Within DLPNO-CCSD(T)/CBS//B3LYP-D4 plus ωB97M-V/SMD solvation, the aqueous oxidation of the Si-H bond of SiH3-H by peracetic acid (3 further explicit waters, etchant at 1 mol/L, one-step oxidation) (remark: this method missed its lab check) is found to have a G(reactant complex) − G(separated reactants) at 25 °C of 23.7 kJ mol⁻¹, a Gibbs energy of the transition state relative to the separated reactants (Si-O forms, H-O forms, Si-H breaks, O-O breaks and H transfer, 25 °C) of 135.6 kJ/mol and a free energy of the product complex with respect to the isolated reactants at 25 °C of -407.2 kJ mol⁻¹.

Within ωB97M-V/SMD//B3LYP-D4, the aqueous cleavage of the Si-O bond of SiF3-OSO2OH (a cluster model of SiO2 in sulfuric acid) by acid hydrolysis with H3O⁺ (3 extra explicit H2O, [etchant] = 1 M, associative pathway) (remark: this method missed its lab check; probably too high, as the hydronium must stay beside the bond) is found to have a G(reactant complex) − G(separated reactants) at 25 °C of -6.4 kJ mol⁻¹, a relative Gibbs energy of TS1 (Si-O formation, 25 °C, separated reactants taken as zero) of 15.1 kJ mol⁻¹, a relative free energy ΔG of the adduct IM1 at 25 °C (separated reactants taken as zero) of 11.9 kJ mol⁻¹, a free energy of intermediate 2 (an adduct) with respect to the isolated reactants at 25 °C of -9.8 kJ mol⁻¹, a Gibbs free energy of the third transition state (Si–O cleavage with 2 H transfers) relative to the separated reactants at 25 °C of 15.0 kJ mol⁻¹ and a Gibbs free energy of the third intermediate (adduct) relative to the separated reactants at 25 °C of 7.4 kJ mol⁻¹.

the aqueous Si(CH3)(NH2)2-NHSiH3 + F⁻ reaction (Si–N cleavage, SiCN cluster model) (3 extra explicit H2O, [etchant] = 1 M, associative pathway) was studied in DLPNO-CCSD(T)/CBS//B3LYP-D4 plus ωB97M-V/SMD solvation (remark: this method missed its lab check), where its G(reactant complex) − G(separated reactants) at 25 °C equals 26.7 kJ mol⁻¹, its relative Gibbs energy of TS1 (Si-F formation, 25 °C, separated reactants taken as zero) equals 76.0 kJ mol⁻¹, its relative free energy ΔG of the adduct IM1 at 25 °C (separated reactants taken as zero) equals 59.6 kJ mol⁻¹, its ΔG of TS2 vs. separated reactants (H transfer, 25 °C) equals 94.5 kJ mol⁻¹, its free energy of intermediate 2 (an adduct) with respect to the isolated reactants at 25 °C equals 84.0 kJ mol⁻¹ and its free energy of the product complex with respect to the isolated reactants at 25 °C equals 60.5 kJ mol⁻¹.

water-induced Si–O bond scission in aqueous Si(OH)3-OSi(OH)3 (a molecular model of SiO2) (no further explicit waters, etchant at 1 mol/L, associative path) was studied in ωB97M-V/C-PCM//B3LYP-D4 (remark: this method missed its lab check), where its G(reactant complex) − G(separated reactants) at 25 °C equals 2.3 kJ mol⁻¹, its relative Gibbs energy of TS1 (Si-O formation, 25 °C, separated reactants taken as zero) equals 96.9 kJ mol⁻¹, its G(adduct intermediate) − G(separated reactants) at 25 °C equals 93.2 kJ mol⁻¹, its Gibbs free energy ΔG at 25 °C of the second transition state, in which the Si–O bond breaks and H is transferred, referenced to infinitely separated reactants equals 138.5 kJ mol⁻¹ and its free energy of the product complex with respect to the isolated reactants at 25 °C equals 22.5 kJ mol⁻¹.